Simulation summary

a-SiO<sub>2</sub> in the dried state (surface concentration of free OH: 1.4/nm²) with Si sites that are strained and exposed, B2H6 adsorbed, 1.45 nm² cell, gas at 10 Pa by transition-state theory on optB88-vdW//r2SCAN+rVV10 (remark: not checked against measurements; one patch of a glass that a learned potential made; the slab has a lower form) → log10 of the equilibrium fractional coverage by the intact molecule, ignoring reactions (250 °C) -5.7